TiZrBa2O6 (Pmm2), +3% biaxial strain in the (001) plane, other dimensions held by rigid-ion Morse (force field) (remark: doubtful) -> E(ε) − E(0) 28.72 meV atom⁻¹, mean in-plane stress σ_∥ (positive = tensile) 10.14 GPa
W5Sr5Si6 (Cm) by HSE06 -> theoretical band-gap energy 0.00 eV